compound, space group, system, theory, remark, result
CaMg₂Bi₂, No. 164, "ε_[0001] = +1.5%, uniaxial", r²SCAN, without LO-TO splitting, top optical phonon 238 cm-1
Sn₄S₇Se, No. 6, -, PBE+D3(BJ), doubtful, hole mass (harmonic mean over directions) 0.726 m_e
Ba2SnPbO6, Fm-3m, "+1.6% biaxial strain in the (110) plane, other dimensions held", PBEsol, -, "energy relative to the unstrained cell 6.777 meV/atom; mean in-plane stress, positive in tension 4.644 GPa"
Pb2HfTiO6, Pmm2, -0.5% biaxial strain in the (001) plane, PBE, -, volume 13.8 Å³/atom